1. RbKAgSb in P$\bar{6}$m2: SevenNet-l3i5 (machine-learned potential) atomic volume 35 Å^3/atom
2. InGaBi2 in Pmm2: DFT (PBEsol) atomic volume 35 Å^3/atom
3. HfCuIn in P$\bar{6}$2m: HSE06 hybrid DFT mean density of states in a window of roughly ±0.2 eV centred on E$_F$ 0.224 states/eV per atom
4. Li$_2$MgI$_4$ in Cmmm: PET-OMat-S (machine-learned potential) (remark: without LO-TO splitting) top zone-centre optical mode 279 cm-1